Computed values

According to GW (G0W0@PBEsol), trigonal GaBP2 (#156) (biaxially strained by -0.5% in the (0001) plane) has a calculated band gap of 0.92 eV. According to SCAN, rhombohedral GeSi3 (#160) ((0001)-plane biaxial strain: +2.4%, cell clamped out of plane) has a calculated band gap of 0.75 eV. At the LDA level, buetschliite (K2CaC2O6) shows a calculated band gap of 4.24 eV. At the GW (G0W0@PBEsol) level, 2H-CuAlO2 (P63/mmc) (at 15 GPa) shows a calculated band gap of 3.22 eV. At the rev-vdW-DF2 level, tetragonal KNaPbN2 (#115) shows a calculated band gap of 0.00 eV. According to r2SCAN0, orthorhombic Ga4P2AsSb (#25) (biaxially strained by +1% in the (100) plane) has a calculated band gap of 1.79 eV. Measurements on unstrained CaF2 (fluorite, Fm-3m) find a band gap of 12.2 eV (low temperature). At the HSE06@PBE level, CaF2 (Fm-3m) (+2% uniaxial strain along [001]) shows a calculated band gap of 9.37 eV. Experimentally, ZnS (8H, P63mc) at ambient pressure has a band gap of 3.83 eV. According to HSE06@PBE, 8H-ZnS (at 6 gigapascals) has a calculated band gap of 3.77 eV. At the PBE level, tetragonal TaRuCoIn (#99) shows a calculated band gap of 0.00 eV. Experiment gives MnSe (NaCl type, Fm-3m) a band gap of 2.5 eV. According to MS2, hexagonal MnSe (#194) (remark: not the ground state) has a calculated band gap of 0.00 eV. At the PBEsol level, tetragonal BiNb2Ge2Sb (#99) (biaxially strained by -0.8% in the (100) plane) shows a calculated band gap of 0.00 eV. According to PBE+D3(BJ), ZrVS2Se2 (Pm) (+2% uniaxial strain along [001], other dimensions held) has a calculated band gap of 0.00 eV.